Simulation summary

RbCd$_4$P$_3$ [R$\bar{3}$m]
functional: PBEsol
volume: 24.5 Å3/atom

Ga4AlAs5 [I-4]
functional: PBEsol
volume: 22.8 Å3/atom

AgLiO [Pmmm], P = 2.5 GPa
functional: PET-MAD-S 1.6 (machine-learned potential)
volume: 11.6 Å3/atom

TiSi3O8 [P3m1], +1.5% biaxial strain in the (10-10) plane
functional: r2SCAN
volume: 18.8 Å3/atom